formula, space group, case, method, result
BaB2Se6, Cmce, "vacant Se site, on the 16g position, fractional coordinates 0.21, 0.19, 0.59", DD-RSH-CAM, E(+1/+2) - E_VBM 0.37 eV; E_CBM - E(+1/+2) 2.84 eV; E(0/+1) - E_VBM 0.59 eV; E_CBM - E(0/+1) 2.63 eV
cubic GaAs, -, pair made of substitutional Be on the Ga site and antisite As on the Ga sublattice, r²SCAN, E(0/+1) - E_VBM 0.45 eV; E(-1/0) - E_VBM 0.84 eV
ZrO2, Pca21, Cr on Zr's site, r²SCAN with HSE06 band edges, 0–0 transition energy for electron capture starting from charge state 0 3.42 eV; Franck–Condon shift for electron capture at charge 0 1.18 eV; average phonon energy ⟨ħω⟩ for electron trapping at a defect of charge 0 70 meV; lower-bound Huang-Rhys factor for capture of an electron by the defect with charge 0 16.8; classical ΔEb for nonradiative electron capture at charge 0 1.07 eV; PL peak position for radiative electron capture by the 0 charge state 2.24 eV
Na2VO(P2O7), P2_1/c, "(100) slab, top layer O (out of NaO), then Na (out of NaO) and OP", r²SCAN+U, surface formation energy 0.58 J m⁻²